According to r²SCAN+rVV10, Bi₂CLa₆N (space group #225) has a D(E_F) with spin-orbit interaction of 0.74 per eV per atom.
According to HSE06, CoNbTe₅ (space group #63) has a computed electronic band gap E_g with SOC included of 0.00 eV.
At the r2SCAN level, Ba₂GaPt₃ (space group #25) shows a formation energy from the elements of -0.84 eV/atom.
At the r2SCAN level, CuMg₃Pd₄ (space group #166) shows a CIELAB lightness of 82, an a* of 0.00, a CIELAB b* (+ yellow, − blue) of 5 and a CIELAB chroma C* of 5.
At the r2SCAN level, CuMg₅Pt₄ (space group #123) shows a reflectivity for light of wavelength 450 nm of 63 %, a reflectivity for light of wavelength 550 nm of 68 %, a reflectivity for light of wavelength 633 nm of 70 % and a reflectivity for light of wavelength 650 nm of 70 %.
According to r2SCAN, Al₃CoIr₂ (space group #123) has a volume of 12.8 Å³/atom.
At the r²SCAN+rVV10 level, Pd(NO₃)₂·2H₂O (space group #14) shows a G-modulus of 12.1 GPa, a modulus of elasticity in tension of 31.6 GPa, a lateral contraction ratio ν of 0.31, a ρ_calc of 3.03 g/cm³, a bulk modulus of 24.5 GPa and a universal anisotropy factor A_U of 2.7.
At the r²SCAN+U+rVV10 shifted to the HSE06 gap level, H₂I₄Mn (space group #2) shows a photon energy at which the direct absorption coefficient reaches 1 μm⁻¹ of 3.86 eV, a computed excess of the optical onset over the energy gap of 0.39 eV, a photon energy at which the direct absorption coefficient reaches 10 μm⁻¹ of 4.24 eV, a linear absorption coefficient (direct transitions, 589 nm) of 0.00 per μm and a η_max of an ideal 0.5 μm thick solar cell (direct transitions only) of 0.2 %.